Computed values

formula & system & functional & remark & result \\
\hline
HCOOH(ads) → COOH(ads) + H(ads) on MeCp-covered Ir(211) (1.6 MeCp/nm²) & simulation cell of 1.82 nm² in the surface plane & RPBE//rev-vdW-DF2 & - & forward barrier E_a,fwd, referenced to the adsorbed reactant 0.18 eV; reverse activation energy relative to the separately adsorbed products 1.22 eV \\
RhCl(CO)₂(a) → Rh(CO)₂(a) + Cl(a) on the Rh(211) surface with a preadsorbed boron density of 10.3 atoms/nm² & simulation cell of 1.07 nm² in the surface plane & r2SCAN+rVV10//rev-vdW-DF2 & the same calculation in rev-vdW-DF2 missed its lab check on clean surfaces' barriers; it may split as it lands; the slab's lower magnetic state isn't used & forward barrier E_a,fwd, referenced to the adsorbed reactant 0.27 eV \\